Simulation summary

We ran DFT (PBEsol) on RaBa23Bi15O64N [#160] and found that its theoretical density is 6.76 g/cm3 and its energy relative to the most stable decomposition products is 132 meV/atom. We ran r2SCAN meta-GGA on Sn3TlHf35GeC28Sb10 [#143] and found that its theoretical density is 10.71 g/cm3, its energy relative to the most stable decomposition products is 20 meV/atom, its cohesive energy is 7.00 eV per atom and its D(EF) is 0.17 per eV per atom. We ran r2SCAN+rVV10 on Ba2Ir9Al9 [Amm2] and found that its theoretical density is 11.31 g/cm3, its energy relative to the most stable decomposition products is 94 meV/atom, its cohesive energy is 6.15 eV per atom and its D(EF) is 0.28 per eV per atom. When BaGe (barium monogermanide) [#63] is calculated with r2SCAN meta-GGA, the theoretical density is 5.27 g/cm3, the energy relative to the most stable decomposition products is -30 meV/atom, the cohesive energy is 3.68 eV per atom and the D(EF) is 0.23 per eV per atom. When Ca4SnAs4 [P21] is calculated with r2SCAN meta-GGA, the theoretical density is 4.02 g/cm3 and the cohesive energy is 3.66 eV per atom. When Sn4Pt4SrCs [#123] is calculated with r2SCAN+rVV10, the theoretical density is 9.37 g/cm3, the energy relative to the most stable decomposition products is 136 meV/atom, the cohesive energy is 4.67 eV per atom and the D(EF) is 0.46 per eV per atom. We ran r2SCAN meta-GGA on NiAs-type vanadium phosphide and found that its theoretical density is 4.86 g/cm3, its energy relative to the most stable decomposition products is -65 meV/atom, its cohesive energy is 4.95 eV per atom and its D(EF) is 0.38 per eV per atom. In experiments on it, the density is 4.7 g/cm³ (NiAs type, 298 K). We ran r2SCAN meta-GGA on PdTlSe2 [#63] and found that its theoretical density is 7.42 g/cm3, its cohesive energy is 3.13 eV per atom and its D(EF) is 0.239 per eV per atom. When CuB2O4 [I-42d] is calculated with r2SCAN meta-GGA, the theoretical density is 4.01 g/cm3, the energy relative to the most stable decomposition products is -49 meV/atom and the cohesive energy is 6.04 eV per atom. In experiments on CuB2O4 (I-42d), the density is 3.859 g/cm³ (tetragonal). We ran r2SCAN+rVV10 on Ca9H18TeO17 [#8] and found that its theoretical density is 2.43 g/cm3 and its energy relative to the most stable decomposition products is 37 meV/atom. When In15HgO24 [#2] is calculated with r2SCAN meta-GGA, the theoretical density is 7.25 g/cm3 and the cohesive energy is 4.34 eV per atom. When ReMoCsO7 [#9] is calculated with r2SCAN+U+rVV10, the theoretical density is 5.62 g/cm3.